DFT results

We ran r²SCAN on GaB2 (P6/mmm) and found that its theoretical electronic band gap is 0.0 eV.